DFT results

DFT-r2SCAN predicts that the (001) surface of Pt2SnBi (Pmmn) (14.8 Å film) has a WF of 4.24 eV.

rVV10 predicts that a 2D slab of ordered MoSe0.5Te1.5 (Pm) (layer number N = 1) (remark: doubtful) has a WF of 4.55 eV.

DFT (LDA) gives a sheet of Hf2TaSe6 a WF of 5.15 eV.

DFT-r2SCAN predicts that the (11-20) surface of Co2Pt2Ni3 (R-3m) (5.2 Å film) has a WF of 4.67 eV.

DFT-r2SCAN predicts that the (110) surface of Mo2RhNi (Pmmm) (4.4 Å film) has a WF of 4.83 eV.

r2SCAN+rVV10 predicts that the (110) Hf5Ru4Ni surface (P4/mmm) (6.8 Å thick) has a WF of 4.44 eV.

MS-PBEl gives the (100) surface of NiCu2Al (I-4m2) (3.6 Å film) a WF of 4.34 eV.

MGGAC gives a (001) film of Zr3Sn (about 10 Å thick) a WF of 4.21 eV.

HISS predicts that the (110) Ag4Cu surface (C2/c) (8.7 Å thick) has a WF of 4.12 eV.

SG4 predicts that a thin film exposing the (10-10) face of Y4PdZn2Al (parent-cubic {211} orientation, thickness of about 7 Å, with replacement of the outermost aluminum by tin) has a WF of 3.16 eV.

DFT-PBEsol gives the (110) Mg4Ag5Bi surface (P4/mmm) (4.8 Å thick) a WF of 3.81 eV.

DFT-PBEsol predicts that a thin film exposing the (001) face of Mn3P (~9 Å thick, outermost Mn replaced by V) (remark: doubtful) has a WF of 4.39 eV.